DFT results

1. AlGa2 in I4/mmm: WC (remark: doubtful: it includes the strain energy of another functional's geometry) formation energy 0.02 eV/atom
2. Mg₅Cu in P4/mmm: r2SCAN+SOC (remark: doubtful: it includes the strain energy of another functional's geometry) formation energy -0.01 eV/atom
3. Sn₂Zr in I4₁/amd: PBEsol formation energy -0.41 eV/atom
4. ordered Hf₀.₂₅Ti₀.₇₅Ge in Pmmm: rev-vdW-DF2 (remark: doubtful: it includes the strain energy of another functional's geometry) formation energy -0.46 eV/atom